DFT results

diffusion of carbon atoms along the Σ9 coincidence-site-lattice symmetric tilt boundary (114)[1-10] in fcc iridium by RPBE (remark: the same calculation in r2SCAN missed its lab check) → interstitial C E<sub>m</sub> ∥ [1-10] 0.64 eV, interstitial C E<sub>m</sub> ∥ [22-1] 2.12 eV